Simulation summary

bare rutile TiO2(110), ordered monolayer of the sulfonic acid C8H18O3S (R-SO3H → RSO3* + H*, R = octyl, H* on a surface anion), surface density 5.23 molecules per nm², 2 in each cell / r2SCAN+rVV10 on rev-vdW-DF2 geometries (remark: not checked against measurements; sensitive to the slab's thickness; not every molecule is bonded to the surface; protons moved, so the layer isn't quite the equation's product) / reaction energy per molecule (from the uncoated surface and the gas, negative if favourable) -2.26 eV
clean Al(111) single-crystal surface, ordered monolayer of the phosphonic acid C12H11O3P (R-PO(OH)2 → RPO3H* + ½ H2, R = biphenyl-4-yl), surface density 4.15 molecules per nm², 2 in each cell / optB88-vdW on rev-vdW-DF2 geometries (remark: not checked against measurements; a thicker slab binds a little more weakly; a proton has passed between the heads, so the equation gives their average form) / reaction energy per molecule (from the uncoated surface and the gas, negative if favourable) -3.50 eV
bare hexagonal La2O3(0001), ordered monolayer of the amine C12H27N (R-NH2 → RNH2*, R = dodecyl), 3.74 molecules per nm², 2 per cell / rev-vdW-DF2 (remark: not checked against measurements) / reaction energy per molecule (from the uncoated surface and the gas, negative if favourable) -1.64 eV / reaction energy per area (from the uncoated surface and the gas, negative if favourable) -6.1 eV/nm²
bare w-ZnO(10-10), ordered monolayer of the phosphonic acid C11H23O3P (R-PO(OH)2 → RPO3H* + H*, R = undec-10-enyl, H* on a surface anion), surface density 2.98 molecules per nm², 1 in each cell / r2SCAN+rVV10 on rev-vdW-DF2 geometries (remark: not checked against measurements) / reaction energy per molecule (from the uncoated surface and the gas, negative if favourable) -4.24 eV
α-Al2O3(1-102), hydroxylated with 4.1 singly coordinated (terminal) OH and 4.1 bridging OH per nm², ordered monolayer of the aminosilane C22H49NSi (O-H* + R-SiMe2(NMe2) → O-SiMe2R* + HNMe2, R = octadecyl), surface density 2.05 molecules per nm², 1 in each cell / rev-vdW-DF2 (remark: not checked against measurements) / reaction energy per molecule (from the uncoated surface and the gas, negative if favourable) -2.32 eV / reaction energy per area (from the uncoated surface and the gas, negative if favourable) -4.8 eV/nm²
bare rutile SnO2(110), ordered monolayer of the alcohol C10H5F17O (R-OH → RO* + H*, R = 1H,1H,2H,2H-perfluorodecyl, H* on a surface anion), surface density 3.11 molecules per nm², 2 in each cell / rev-vdW-DF2 (remark: not checked against measurements; sensitive to the slab's thickness) / reaction energy per molecule (from the uncoated surface and the gas, negative if favourable) -2.30 eV / reaction energy per area (from the uncoated surface and the gas, negative if favourable) -7.1 eV/nm²
clean Ir(111) single-crystal surface, ordered monolayer of the phosphonic acid C12H27O3P (R-PO(OH)2 → RPO3* + H2, R = dodecyl), surface density 3.93 molecules per nm², 1 in each cell / r2SCAN+rVV10 on rev-vdW-DF2 geometries (remark: not checked against measurements; a thicker slab probably binds a little more strongly) / reaction energy per molecule (from the uncoated surface and the gas, negative if favourable) -2.05 eV
bare tetragonal SrTiO3(001), SrO-ended, ordered monolayer of the sulfonic acid C8H18O3S (R-SO3H → RSO3* + H*, R = octyl, H* on a surface anion), surface density 4.95 molecules per nm², 3 in each cell / rev-vdW-DF2 (remark: not checked against measurements) / reaction energy per molecule (from the uncoated surface and the gas, negative if favourable) -3.04 eV / reaction energy per area (from the uncoated surface and the gas, negative if favourable) -15.1 eV/nm²
bare CoSi2(111), ending in a Si-Co-Si trilayer, ordered monolayer of the carboxylic acid C7H6O2 (R-COOH → RCOO* + ½ H2, R = phenyl), surface density 4.1 molecules per nm², 2 in each cell / BEEF-vdW on rev-vdW-DF2 geometries (remark: not checked against measurements) / reaction energy per molecule (from the uncoated surface and the gas, negative if favourable) -1.45 eV / work function of the uncoated surface 5.37 eV
unmodified RuAl (110) surface, ordered monolayer of the carboxylic acid C12H22O2 (R-COOH → RCOO* + ½ H2, R = undec-10-enyl), surface density 3.99 molecules per nm², 1 in each cell / optB88-vdW on rev-vdW-DF2 geometries (remark: not checked against measurements; r2SCAN+rVV10's magnetism here may be an artefact) / reaction energy per molecule (from the uncoated surface and the gas, negative if favourable) -2.64 eV
unmodified GaN (10-10) surface, ordered monolayer of the phosphonic acid C6H2F5O3P (R-PO(OH)2 → RPO3H* + H*, R = pentafluorophenyl, H* on a surface anion), surface density 3.04 molecules per nm², 1 in each cell / BEEF-vdW on rev-vdW-DF2 geometries (remark: not checked against measurements; protons moved, so the layer isn't quite the equation's product) / reaction energy per molecule (from the uncoated surface and the gas, negative if favourable) -5.27 eV
clean Ag(111) single-crystal surface, ordered monolayer of the phosphonic acid C12H11O3P (R-PO(OH)2 → RPO3H* + ½ H2, R = biphenyl-4-yl), surface density 3.47 molecules per nm², 1 in each cell / r2SCAN+rVV10 on rev-vdW-DF2 geometries (remark: not checked against measurements) / reaction energy per molecule (from the uncoated surface and the gas, negative if favourable) -1.90 eV / work function of the uncoated surface 4.57 eV
clean Au(111) single-crystal surface, ordered monolayer of the carboxylic acid C7H5F9O2 (R-COOH → RCOO* + ½ H2, R = 1H,1H,2H,2H-perfluorohexyl), surface density 2.29 molecules per nm², 1 in each cell / BEEF-vdW on rev-vdW-DF2 geometries (remark: not checked against measurements; without the herringbone reconstruction) / reaction energy per molecule (from the uncoated surface and the gas, negative if favourable) 0.08 eV / work function of the uncoated surface 5.38 eV
bare Ni(111), ordered monolayer of the phosphonic acid C8H19O3P (R-PO(OH)2 → RPO3* + H2, R = octyl), 3.85 molecules per nm², 1 per cell / rev-vdW-DF2 (remark: not checked against measurements) / reaction energy per molecule (from the uncoated surface and the gas, negative if favourable) -0.97 eV / reaction energy per area (from the uncoated surface and the gas, negative if favourable) -3.7 eV/nm² / work function of the uncoated surface 5.37 eV
Si(110):H (1 H per topmost Si), ordered monolayer of the alkyne C10H18 (Si-H* + R-C≡CH → Si-CH=CHR*, R = octyl), surface density 3.19 molecules per nm², 2 in each cell / optB88-vdW on rev-vdW-DF2 geometries (remark: not checked against measurements) / reaction energy per molecule (from the uncoated surface and the gas, negative if favourable) -2.87 eV
clean Pd(111) single-crystal surface, ordered monolayer of the amine C8H19N (R-NH2 → RNH2*, R = octyl), surface density 3.81 molecules per nm², 1 in each cell / rev-vdW-DF2 (remark: not checked against measurements; r2SCAN+rVV10's magnetism here may be an artefact) / reaction energy per molecule (from the uncoated surface and the gas, negative if favourable) -1.59 eV / reaction energy per area (from the uncoated surface and the gas, negative if favourable) -6.1 eV/nm² / work function of the uncoated surface 5.60 eV
clean Ti(0001) single-crystal surface, ordered monolayer of the carboxylic acid C11H5F17O2 (R-COOH → RCOO* + ½ H2, R = 1H,1H,2H,2H-perfluorodecyl), surface density 2.69 molecules per nm², 1 in each cell / r2SCAN+rVV10 on rev-vdW-DF2 geometries (remark: not checked against measurements; r2SCAN+rVV10's magnetism here may be an artefact; a carboxylate has bent over, and binds through its carbon too; without spin, though the layer may be magnetic) / reaction energy per molecule (from the uncoated surface and the gas, negative if favourable) -6.30 eV
clean Rh(111) single-crystal surface, ordered monolayer of the thiol C11H22S (R-SH → RS* + ½ H2, R = undec-10-enyl), surface density 4.6 molecules per nm², 2 in each cell / rev-vdW-DF2 (remark: not checked against measurements) / reaction energy per molecule (from the uncoated surface and the gas, negative if favourable) -2.78 eV / reaction energy per area (from the uncoated surface and the gas, negative if favourable) -12.8 eV/nm² / work function of the uncoated surface 5.46 eV
bare Ta(110), ordered monolayer of the phosphonic acid C10H6F17O3P (R-PO(OH)2 → RPO3* + H2, R = 1H,1H,2H,2H-perfluorodecyl), 2.61 molecules per nm², 1 per cell / rev-vdW-DF2 (remark: not checked against measurements) / reaction energy per molecule (from the uncoated surface and the gas, negative if favourable) -4.51 eV / reaction energy per area (from the uncoated surface and the gas, negative if favourable) -11.7 eV/nm² / work function of the uncoated surface 5.06 eV
clean Nb(110) single-crystal surface, ordered monolayer of the amine C8H19N (R-NH2 → RNH2*, R = octyl), surface density 3.72 molecules per nm², 2 in each cell / BEEF-vdW on rev-vdW-DF2 geometries (remark: not checked against measurements) / reaction energy per molecule (from the uncoated surface and the gas, negative if favourable) -1.16 eV / work function of the uncoated surface 4.67 eV
bare NiAl(110), ordered monolayer of the thiol C12H26S (R-SH → RS* + ½ H2, R = dodecyl), 4.33 molecules per nm², 1 per cell / optB88-vdW on rev-vdW-DF2 geometries (remark: not checked against measurements) / reaction energy per molecule (from the uncoated surface and the gas, negative if favourable) -2.46 eV
bare β-Ga2O3(010), ordered monolayer of the thiol C8H18S (R-SH → RS* + H*, R = octyl, H* on a surface anion), 2.91 molecules per nm², 2 per cell / rev-vdW-DF2 (remark: not checked against measurements; the uncoated surface has a lower, rebuilt form) / reaction energy per molecule (from the uncoated surface and the gas, negative if favourable) -2.82 eV / reaction energy per area (from the uncoated surface and the gas, negative if favourable) -8.2 eV/nm²
bare rutile GeO2(110), ordered monolayer of the sulfonic acid C10H5F17O3S (R-SO3H → RSO3* + H*, R = 1H,1H,2H,2H-perfluorodecyl, H* on a surface anion), 2.24 molecules per nm², 2 per cell / r2SCAN+rVV10 on rev-vdW-DF2 geometries (remark: not checked against measurements; sensitive to the slab's thickness) / reaction energy per molecule (from the uncoated surface and the gas, negative if favourable) -3.58 eV
clean Mo(110) single-crystal surface, ordered monolayer of C6H6O (R-OH → RO* + ½ H2, R = phenyl), surface density 4.77 molecules per nm², 2 in each cell / r2SCAN+rVV10 on rev-vdW-DF2 geometries (remark: not checked against measurements) / reaction energy per molecule (from the uncoated surface and the gas, negative if favourable) -2.10 eV / work function of the uncoated surface 4.76 eV
bare TiN(100), ordered monolayer of the phosphonic acid C6H2F5O3P (R-PO(OH)2 → RPO3H* + ½ H2, R = pentafluorophenyl), 3.2 molecules per nm², 2 per cell / rev-vdW-DF2 (remark: not checked against measurements) / reaction energy per molecule (from the uncoated surface and the gas, negative if favourable) -3.44 eV / reaction energy per area (from the uncoated surface and the gas, negative if favourable) -11.0 eV/nm² / work function of the uncoated surface 3.19 eV
bare (0001) surface of θ-TaN ending in an Ta layer, ordered monolayer of the thiol C4H10S (R-SH → RS* + ½ H2, R = butyl), surface density 5.38 molecules per nm², 2 in each cell / r2SCAN+rVV10 on rev-vdW-DF2 geometries (remark: not checked against measurements; the uncoated surface has a lower, rebuilt form) / reaction energy per molecule (from the uncoated surface and the gas, negative if favourable) -3.12 eV
bare Cu(110), ordered monolayer of the thiol C10H5F17S (R-SH → RS* + ½ H2, R = 1H,1H,2H,2H-perfluorodecyl), 3.19 molecules per nm², 2 per cell / BEEF-vdW on rev-vdW-DF2 geometries (remark: not checked against measurements; without the metal adatoms that real thiolates bind; a thicker slab binds a little more weakly) / reaction energy per molecule (from the uncoated surface and the gas, negative if favourable) -1.97 eV
pristine m-ZrO2(001), ordered monolayer of the carboxylic acid C11H5F17O2 (R-COOH → RCOO* + H*, R = 1H,1H,2H,2H-perfluorodecyl, H* on a surface anion), surface density 3.73 molecules per nm², 1 in each cell / BEEF-vdW on rev-vdW-DF2 geometries (remark: not checked against measurements; the surface may rebuild to a lower form; includes a rearrangement of the surface) / reaction energy per molecule (from the uncoated surface and the gas, negative if favourable) -2.49 eV
bare Ru(10-10), ordered monolayer of the carboxylic acid C9H18O2 (R-COOH → RCOO* + ½ H2, R = octyl), 4.36 molecules per nm², 1 per cell / optB88-vdW on rev-vdW-DF2 geometries (remark: not checked against measurements) / reaction energy per molecule (from the uncoated surface and the gas, negative if favourable) -2.79 eV
bare MgO(100), ordered monolayer of the carboxylic acid C5H10O2 (R-COOH → RCOO* + H*, R = butyl, H* on a surface anion), 4.55 molecules per nm², 2 per cell / r2SCAN+rVV10 on rev-vdW-DF2 geometries (remark: not checked against measurements) / reaction energy per molecule (from the uncoated surface and the gas, negative if favourable) -1.95 eV
clean Pt(111) single-crystal surface, ordered monolayer of the carboxylic acid C12H24O2 (R-COOH → RCOO* + ½ H2, R = undecyl), surface density 3.75 molecules per nm², 1 in each cell / rev-vdW-DF2 (remark: not checked against measurements) / reaction energy per molecule (from the uncoated surface and the gas, negative if favourable) -1.09 eV / reaction energy per area (from the uncoated surface and the gas, negative if favourable) -4.1 eV/nm² / work function of the uncoated surface 5.99 eV
clean Co(0001) single-crystal surface, ordered monolayer of the alcohol C10H5F17O (R-OH → RO* + ½ H2, R = 1H,1H,2H,2H-perfluorodecyl), surface density 3.81 molecules per nm², 2 in each cell / BEEF-vdW on rev-vdW-DF2 geometries (remark: not checked against measurements) / reaction energy per molecule (from the uncoated surface and the gas, negative if favourable) -1.23 eV / work function of the uncoated surface 5.14 eV